Simulation summary

Formula & Functional & Work per unit area to rigidly separate the interface [J/m2] & Interfacial separation d_int [Å] & WF of the contact [eV] & VL shift on addition of the two-dimensional layer [eV] \\
\hline
1L-WSi2N4 supported on Sc(0001) & r2SCAN+rVV10 & 0.588 & 2.33 & 3.61 & -0.747 \\
1L-ZrSe2 supported on NbS2 & r2SCAN+rVV10 & 0.271 & 3.28 & 6.29 & -0.301 \\